reaction H2O* → OH* + H* on Si-terminated IrSi(011) (axes b < a < c) precovered with 5.1 OH per nm², 1.57 nm² surface supercell
functional: rev-vdW-DF2
O-H bond length in the transition state (breaking bond): 1.60 Å
TS imaginary mode frequency with a frozen slab (absolute value): 434 cm-1
net QTAIM charge on the adsorbate in the transition state: -0.32 e
zero-point energy correction to the forward activation energy: -0.18 eV